DFT results

formula  symmetry  system  method  remark  result
initially clean m-ZrO2(001) with 16.8 HF/nm² adsorbed (rearranged structure)  -  simulation cell with a 1.07 nm² cross-section parallel to the surface  r2SCAN+rVV10  a rebuilt layer, which a real surface needn't reach; from a provisional projection  mean H-O ICOHP for added H bonded to 1 O -9.29 eV; mean ICOBI per H–O bond, added H with 1 O neighbours 0.73
adsorbate-free AlN(10-10)  -  ordered monolayer of the phosphonic acid C6H2F5O3P (R-PO(OH)2 → RPO3H* + H*, R = pentafluorophenyl, H* on a surface anion), 2.59 molecules per square nanometre, with 2 in the computational cell  rev-vdW-DF2  this kind of calculation missed its lab check; such changes were mostly too negative; protons moved, so the layer isn't quite the equation's product  work function shift ΔΦ on coating (vacuum-level step, excluding band bending) 2.15 eV
corundum (Al2O3)  -  Zn substitutional on Al next to H in an interstitial position, net magnetization 1 μB (q = +1), 0 μB (q = 0)  DD-r2SCAN  such values missed their lab check  emission bandwidth at 0 K for electron capture by a center of charge +1 0.74 eV
Ti5Si3  P6_3/mcm  structure type Mn5Si3, tensile axis ∥ [2-1-10], other σij = 0  RPBE  -  true axial stress σt under 1% tensile strain 2.18 GPa; true axial stress σt under 2.5% tensile strain 5.33 GPa; true axial stress σt under 5% tensile strain 10.1 GPa; true axial stress σt under 7.5% tensile strain 14.2 GPa; true axial stress σt under 10% tensile strain 17.8 GPa; true axial stress σt under 12.5% tensile strain 20.7 GPa
vapor-phase conversion of SiH3N(CH3)2 and SiCl(CH3)3 into SiH2ClN(CH3)2 and SiH(CH3)3 by exchange of ligands  -  -  PBE0-D3(BJ)//ωB97X-D3(BJ)  not checked against measurements  H(TS) − H(separated reactants) at 298 K on the singlet (S = 0) surface 146.2 kJ/mol
hydroxylated m-HfO2(-111) with 2.3 terminal OH, 2.3 bridging OH and 2.3 H2O per nm²  -  Si atom (in Cl3Si; bonded to 3 Cl, and to 2 O of the surface) of reacted SiCl4 (split into Cl3Si (on Hf and O) and Cl (with no bond to the surface)), at a coverage of 0.76/nm²  HSE06 ΔSCF on r2SCAN+rVV10 geometries  not checked against measurements; other products may be lower  silicon 2p3/2 core-electron binding energy shift (ΔCEBE) from Si bonded to 4 Cl in gaseous SiCl4 -2.75 eV
low-cristobalite SiO2(101) (single-silanol coverage: 4.9 nm⁻²)  -  band of the O-H stretch of weakly hydrogen-bonded OH bonded to Si (the higher in wavenumber of 2 such; 3 modes per cell) at the reacting site before the step O-H* + MoOCl4 → O-MoOCl3* + HCl, cell covering 1.6 square nanometres  r2SCAN+rVV10  such values missed their lab check in r2SCAN+rVV10  ω_harm (intensity-weighted mean) 3773 cm-1; harmonic vibrational frequency upon H-to-D isotopic substitution 2748 cm-1
Cl_O in amorphous In-Ga oxide (In:Ga = 1:1)  -  EF = CBM, chemical-potential references ½Cl2, ½O2  HSE06 (relaxed in HSE06)  a learned potential made the glass; not checked against measurements  standard deviation of the formation energy over sites, charge state +1 0.35 eV
diamond-cubic Ge  Fd-3m  Ga on Ge's site next to Si on Ge's site, at the measured lattice, charge -1, atom: Si with 1 Ga at 2.38 Å and 3 Ge at 2.40 Å, part of the defect  r2SCAN ΔSCF  such values missed their lab check; one k-point can split like atoms by about 0.3 eV; the frozen core may make Si's shifts 10 to 20% too large  Si 2p core-level binding energy shift relative to substitutional Si on the Ge site in charge state 0 -0.57 eV; initial-state contribution to the Si 2p core-level shift relative to substitutional Si on the Ge site in charge state 0 -0.59 eV; final-state screening term in ΔEB(Si 2p) relative to Si_Ge(q = 0) 0.02 eV
clean nickel (111) surface  -  ordered monolayer of the phosphonic acid C7H9O3P (R-PO(OH)2 → RPO3H* + ½ H2, R = benzyl), 3.85 molecules per square nanometre, with 2 in the computational cell  r2SCAN+rVV10 on rev-vdW-DF2 geometries  not checked against measurements  energy change per molecule on reaction of the gas with the uncoated surface (negative if energy is released) -2.37 eV; work function of the bare surface 5.01 eV
HfZrO4  Pc  C on O's site next to interstitial H, on the O site with 2 Hf + 2 Zr neighbours at a mean 2.19 Å, net spin 1 μB at charge 0 and 0 μB at charge -1, in a metastable form at charge 0  HSE06 hybrid DFT  one charge is never the lowest (negative U); the host also self-traps holes; from an extrapolated curve; such barriers missed their lab check, and real ones can be far lower  classical hole trapping barrier from configuration-coordinate potential energy curves, defect charge -1 before capture 0.64 eV
Ti2AlC  P63/mmc  MAX-phase structure, in tension along [0001], other stresses relaxed  r2SCAN meta-GGA  -  deformation energy ΔE at 1% strain in tension 1.2 meV per atom; deformation energy ΔE at 2.5% strain in tension 7.3 meV per atom; deformation energy ΔE at 5% strain in tension 27.8 meV per atom; deformation energy ΔE at 7.5% strain in tension 59.3 meV per atom; deformation energy ΔE at 10% strain in tension 99.6 meV per atom; deformation energy ΔE at 12.5% strain in tension 146.2 meV per atom